LaScAg2F8 in I4/mmm by DFT (PBEsol) (remark: doubtful: the cell and its end members may not have kept one structure) -> energy of mixing from LaAgF4 and ScAgF4 in the P4/mmm structure 12.19 meV/atom